optB88-vdW run on Sc2InAlN4 (#12), -1.6% axial strain in the [100] direction finished: calculated band gap E_g = 1.55 eV
LDA (VWN) run on W3Fe5 (P4/mmm), at 1.5 GPa finished: calculated band gap E_g = 0.00 eV